Compound & Space group & Case & Method & Remark & E_f [eV] \\
\hline
TaAu4 & C2/m & neutral H interstitial, 30-atom cell, Au-rich & TM & doubtful: it includes the strain energy of another functional's geometry & 0.81 \\
orthorhombic Ti2RuPt5 & No. 55 & V_Ti[0] defect, 32-atom cell, from the pure elements & HSE06 hybrid DFT & doubtful: it includes the strain energy of another functional's geometry & 4.52 \\
trigonal Au3In4Sn2 & No. 164 & Sn_i[0] defect, 36-atom cell, from the pure elements & r²SCAN+SOC & doubtful: it includes the strain energy of another functional's geometry & 2.20 \\
K2MgSnTe4 & I-42m & neutral Mg vacancy, 32-atom cell, from the pure elements & DFT (PBEsol) & doubtful & 3.44 \\